Calculated properties

Calculations on ScMn2Ga5 (space group P4/mmm) (double counting: fixed, bands: pbesol, kelvin: 600) with PBEsol+DMFT at 600 K with a fixed double counting, paramagnetic yield an Eg (DMFT, paramagnetic) of 0.0 eV, a largest long-lived local moment along one axis in paramagnetic DMFT of 3.02 μB and a largest DMFT instantaneous on-site magnetic moment (z component) of 3.29 μB.

With r2SCAN, we obtain for Mg₄HgO₅ (space group C2/m, No. 12) an atomic volume of 10.4 Å3/atom.

Calculations on CsSc₂F₇ (space group Cmmm, No. 65) with r2SCAN+rVV10 yield a formation energy per atom of -4.10 eV atom⁻¹.

With r2SCAN, we obtain for Ni₅GeP (space group P4/mmm, No. 123) a compression modulus of 211 GPa.